Within DFT (PBE), InGaAl2N4(100) surface (space group I-4, #82) (t_film = 6.8 Å) is found to have an ionization energy of 4.72 eV.

Within DFT (PBEsol), Y2PBr2Cl (space group P4/mmm) is found to have a density of 4.050 g/cm³, a mean distance to the nearest neighbour of 2.746 Å, a lattice constant a of 5.477 Å, a lattice constant c of 5.522 Å, a mean distance from Cl to its 2 nearest neighbours of 2.739 Å and a mean distance from Br to its 2 nearest neighbours of 2.761 Å.

RhGe(11-20) surface (space group P6_3mc, #186) (t_film = 3.7 Å) was studied in DFT (PBE), where its density of states within about 0.4 eV of the Fermi level equals 0.617 states/eV per atom.

Within revPBE, a neutral Si-on-Ge antisite in GeSiO4 (space group I41md) (48-atom cell, from the pure elements) (remark: doubtful: it includes the strain energy of another functional's geometry) is found to have a defect formation energy of -3.06 eV.